Calculated properties

Task: estimate the r²SCAN-D4//rev-vdW-DF2 result for bulk solid SbBr3 (molecular crystal, space group Pnma, 4 formula units per primitive cell) (remark: the same calculation in rev-vdW-DF2 missed its lab check on differences between like compounds; melting and decomposition are ignored; the crystal's vibrations may need more k-points).
Answer: log10 of the vapor pressure in Pa (25 °C) 2.4, log10 of the vapor pressure in Pa (50 °C) 3.3, log10 of the vapor pressure in Pa (100 °C) 4.7, log10 of the vapor pressure in Pa (150 °C) 5.8 and sublimation temperature at a vapor pressure of 1 Torr 293 K

Task: estimate the r²SCAN with half a core hole result for an O atom (neighbours Ga at 1.81 Å (which has 4 O), Zn at 1.95 Å (4 O), In at 2.05 Å (5 O)) in amorphous phase of In-Ga-Zn-O with 1:1:2 cation stoichiometry (defect-free, quenched sample 6, 1 eV broadening, energy scale calibrated to ZnO's measured peak) (remark: not checked against measurements; a learned potential made the glass).
Answer: peak cross-section of the O K-edge absorption (1st of 3 peaks) 0.61 Mb, peak cross-section of the O K-edge absorption (2nd of 3 peaks) 1.05 Mb and peak cross-section of the O K-edge absorption (3rd of 3 peaks) 1.10 Mb

Task: estimate the RPBE//rev-vdW-DF2 result for CoCl2(ads) → CoCl(ads) + Cl(ads) on CoSi2(111) (Si termination, Co precoverage 5.4 nm⁻²) (1.12 nm² cell) (remark: this method puts whole depositions too far uphill).
Answer: reaction energy (each species adsorbed separately) 0.24 eV

Task: estimate the r²SCAN+rVV10 result for the etch step NF3(g) → 3 F (each on 1 Al) + N (on 1 Al and 1 N), with the surface's Al-N formed, and Al-N, Al-N and Al-N parted (NF3 breaking its N-F bond) on bare AlN(10-10) (0.93 nm² cell) (remark: crowded by its periodic images).
Answer: highest occupied level of the slab (before the step, relative to vacuum) -5.85 eV, lowest unoccupied level of the slab (before the step, relative to vacuum) -2.73 eV and change in the cell's outward dipole (with the products adsorbed, from the surface before the step) -0.68 e Å

Q: What does a mean-field microkinetic model on optB88-vdW//rev-vdW-DF2 (worse than guessing on published processes) give for thermal atomic layer deposition of rhodium from [Rh(acac)(cod)] and H2 on the Rh(100) surface (doses: 10 Pa for 2 s then 100 Pa for 10 s, with 5 s purges, acac: acetylacetonate, cod: 1,5-cyclooctadiene) (remark: this model missed its lab check; the model has no sink for the precursor's carbon, so any that stays limits growth; no growth of Rh, with solid C favoured; that may be false, as this functional puts deposition too far uphill)?
A: The net Rh growth per cycle (100 °C) is 0.00 atoms/nm².

Q: What does PBEsol ΔSCF on r²SCAN+rVV10 geometries give for an O atom (bonded to H and C, and to Zn of the surface; donating an H bond to O) of intact adsorbed MeOH on fluorinated hexagonal (wurtzite) ZnO(10-10) with a surface F density of 11.9 nm⁻² (coverage 0.75 per nm²) (remark: its lab check passed, but had no case like this; the surface is metastable, as it has a lower form)?
A: The core-level O 1s binding energy (from the vacuum level of the adsorbate-free surface, calibrated to one measured line) is 538.96 eV and the core-level O 1s binding-energy shift (relative to the substrate's own line) is 1.77 eV.

Task: estimate the r²SCAN+rVV10 + spin-orbit coupling result for single Si adatom on a freestanding 1T-HfS2 monolayer (remark: such values missed their lab check).
Answer: transition level above valence band (+2/+1) 0.92 eV, transition level below conduction band (+2/+1) 0.64 eV, transition level relative to the vacuum level (+2/+1) -5.72 eV, transition level above valence band (+1/0) 1.28 eV, transition level below conduction band (+1/0) 0.29 eV and transition level relative to the vacuum level (+1/0) -5.37 eV

Q: What does r2SCAN meta-GGA give for V_N near the interface of coherently strained Al0.5Ga0.5N on GaN(0001) (6.1 Å into the Al0.5Ga0.5N from interface 1, the Ga face, (0001), of GaN against Al0.5Ga0.5N, at a site bonded to 2 Al + 2 Ga, Fermi level at the VBM of GaN, against N2 molecules) (remark: one site in one model; not checked against measurements)?
A: The formation energy (charge +3) is 2.61 eV, the formation energy (charge +2) is 2.58 eV, the formation energy (charge +1) is 2.56 eV, the formation energy (charge 0) is 5.20 eV and the formation energy (charge -1) is 8.22 eV.

Q: What does r²SCAN + T-matrix and Boltzmann transport give for H_N in beta-Si3N4 (2c (on the threefold axis) N site, charge -2, H relaxed off the site, like an interstitial beside a vacancy, no free-carrier scattering, 1e20 defects/cm³, averaged over directions) (remark: this method missed its lab check on dopants that give free carriers; the defect's scattering is probably a little low; this method makes the pure crystal's conductivity far too high; a defect's relative effect may be much too large)?
A: The reduction of the lattice thermal conductivity at 300 K is 52 %.

Task: estimate the rev-vdW-DF2//r²SCAN+rVV10 result for a neutral Pb atom on Ge's site in Cl-terminated Ge(001)-(2×1) (1.28 nm² cell) (remark: r2SCAN+rVV10 missed its lab check).
Answer: segregation energy from the ninth atomic layer to the sixth atomic layer (negative if favourable) -0.02 eV

Q: What does r²SCAN-D4/SMD//B3LYP-D4 give for the aqueous cleavage of the Ge-Ge bond of Ge(OH)2-Ge on an edge of a ten-atom cage cut from germanium and capped with H, as on a (100) face (a cluster model of germanium) by water (3 further explicit waters, in pure water, direct path with no adduct) (remark: this method missed its lab check; the change with temperature is unreliable; rough, as its top isn't a saddle; ωB97M-V's barriers for Ge and SiGe are far above those from measured etch rates)?
A: The log10 of the Eyring rate per bond in s⁻¹ (80 °C, in pure water) is -6.4 and the log10 of the Eyring rate per bond in s⁻¹ (160 °C, in pure water) is -4.5.

Task: estimate the LAK on r²SCAN geometries result for a Ga atom (bonded to 4 O at 1.80 to 1.86 Å) in amorphous GaZnO_x (Ga/Zn = 1/1) (defect-free, quenched sample 6) (remark: such values missed their lab check; a learned potential made the glass).
Answer: quadrupole coupling C_Q of ⁷¹Ga -10.5 MHz

Task: estimate the harmonic transition-state theory on r²SCAN+rVV10//rev-vdW-DF2 result for the reaction Al(C2H5)3* + RuF5* → Al(C2H5)3F* + RuF4* on the Al/Ru-terminated RuAl(110) surface (remark: the same calculation in rev-vdW-DF2 missed its lab check on barriers; the slab's lower magnetic state isn't used; further bonds break past the saddle).
Answer: log10 of the forward rate constant in s⁻¹ (200 °C, per site at unit coverages) 7.9, log10 of the forward rate constant in s⁻¹ (300 °C, per site at unit coverages) 8.6 and log10 of the forward rate constant in s⁻¹ (400 °C, per site at unit coverages) 9.1

Q: What does r2SCAN meta-GGA give for Cl on O's site in amorphous InGaZnO4 of low density (5.24 g/cm³) (at an O site originally bonded to Ga at 1.86 Å, Ga at 1.90 Å, Zn at 2.03 Å, Zn at 2.27 Å) (remark: a learned potential made the glass; not checked against measurements; one site in one model; it settled at another place or with other bonds; includes a lasting rearrangement of the glass)?
A: The Fermi level, counted upwards from the conduction band minimum, at which the ion takes two electrons and parts into a neutral O vacancy and a distant ion (charge +1) is 0.68 eV.

Q: What does r2SCAN meta-GGA give for hydrogen interstitial defect in a-In-Hf-O, In/Hf = 5/1 (charge -1, as a hydroxyl whose O is bonded to In at 2.10 Å, In at 2.34 Å, Hf at 2.45 Å, with the next O 1.69 Å from H) (remark: a learned potential made the glass; this method's wavenumbers just missed their lab check)?
A: The harmonic O-H stretch wavenumber is 3236 cm-1, the O-H bond length is 0.987 Å and the Bader charge of H is 0.61 e.

Q: What does r²SCAN+rVV10 give for the band of the rock of CH3 bonded to Si (mixed with the antisymmetric Si-C stretch of CH3 bonded to Si; the 3rd highest in wavenumber of 3 such; one mode per cell) at the reacting site after the step O-H* + SiMe3(OEt) → O-SiMe2(OEt)* + CH4 on α-cristobalite SiO2(101) surface with 4.9 single silanol groups per nm² (1.6 nm² cell) (remark: such values missed their lab check in r2SCAN+rVV10; the product may have lower forms)?
A: The harmonic wavenumber is 691 cm-1 and the harmonic wavenumber with D in place of H is 550 cm-1.

Task: estimate the RPBE//r²SCAN+rVV10 result for the removal of one surface atom as SrBr2(g) on tetragonal SrTiO3(001) with a SrO top layer, initially bare, after 7.4 HBr per nm² are adsorbed (1.21 nm² cell) (remark: not checked against measurements; a rebuilt layer, which a real surface needn't reach; an upper bound).
Answer: removal energy (at the easiest site found, with any ligands taken from the surface) 2.34 eV

Q: What does r2SCAN meta-GGA give for a Zn atom (bonded to 5 O; 3.26 Å from the defect) at an O vacancy (charge 0; the missing O was bonded to 2 In and 1 Zn; nearest metals Zn at 1.3 Å, In at 2.1 Å, In at 2.2 Å, Ga at 2.9 Å and Ga at 3.0 Å) in amorphous phase of In-Ga-Zn-O with 2:1:3 cation stoichiometry (remark: such values missed their lab check; a learned potential made the glass)?
A: The quadrupole coupling C_Q of ⁶⁷Zn is 28.4 MHz and the field-gradient asymmetry η is 0.52.

Q: What does r²SCAN+rVV10 give for a Sn atom (in C6H18N3Sn; bonded to 3 N, and to Ge of the surface) of the adsorbed product of the step Sn(NMe2)4 → Sn(NMe2)3* + NMe2* on pristine p(2×2)-reconstructed Ge(100) with buckled dimers (coverage 0.78 per nm²) (remark: the product may have lower forms)?
A: The shortest bond length Sn-N is 2.05 Å, the longest bond length Sn-N is 2.32 Å, the bond length Sn-Ge (to the surface) is 2.66 Å and the height above the adsorbate-free surface's top heavy atom is 1.6 Å.

Q: What does r²SCAN+rVV10 give for the polar Pca2₁ phase of Hf0.5Zr0.5O2 with 3.12 cat.% Sc and F on 1.56% of anion sites (stress-free, one quasi-random Zr16Hf15ScO63F cell)?
A: The effective coordination number of Sc is 6.8, the mean bond length of Sc is 2.146 Å, the effective coordination number of Hf is 6.8, the mean bond length of Hf is 2.132 Å, the effective coordination number of Zr is 6.8 and the mean bond length of Zr is 2.145 Å.

Q: What does PBEsol on r²SCAN+rVV10 geometries give for Sr5Ti4O13 in the Ruddlesden-Popper structure with lanthanum and sodium dopants on strontium sites (1 La and 1 Na in 2 formula units) (lowest arrangement found, stress-free, space group P1, the ideal Ruddlesden-Popper cell's axes a ≤ b) (remark: not checked against measurements)?
A: The mean Born effective charge of O along a is -3.08 e, the mean Born effective charge of O along b is -3.08 e and the mean Born effective charge of O along c is -2.79 e.

Task: estimate the DD-PBE0 on HSE06 geometries result for a defect pair of Si-site B and Si-site vanadium in 4H-SiC (4H polytype, charge -1, spin 1/2, on the hexagonal site of Si and the quasi-cubic site of Si, about C1 symmetry, nucleus: Si with 4 C at 1.86 to 1.89 Å, 3.09 Å from the atom with the most spin) (remark: the isotropic part lacks core polarization).
Answer: isotropic ²⁹Si hyperfine coupling a -33.1 MHz and axial ²⁹Si hyperfine coupling b (A∥ = a + 2b) -1.72 MHz

Task: estimate the RPBE on r²SCAN geometries result for a recoiling Ga atom in GaN (P63mc) (wurtzite structure, bonded to 4 N, 192-atom cell at 0 K, kicked along [0.91 -0.22 -0.69 -1], 48° from pointing at a bonded neighbour, on a line that passes 0.9 Å from the N atom 4.5 Å ahead, one trajectory after a recoil of 29.7 eV) (remark: not checked against measurements).
Answer: energy stored in the relaxed damage 11.02 eV

Q: What does HSE06 hybrid DFT give for the (B_Ga–v_As) defect complex in ZB GaAs (charge 0, spin 1/2, about Cs symmetry, nucleus: Ga with 4 As at 2.45 to 2.47 Å, 3.63 Å from the atom with the most spin, mean of 3 alike) (remark: this charge is never the stable one)?
A: The net spin on the atom (in its Voronoi cell) is 0.041 electrons, the net s spin on the atom (in its PAW sphere) is 0.021 electrons, the net p spin on the atom (in its PAW sphere) is 0.016 electrons and the net d spin on the atom (in its PAW sphere) is 0.003 electrons.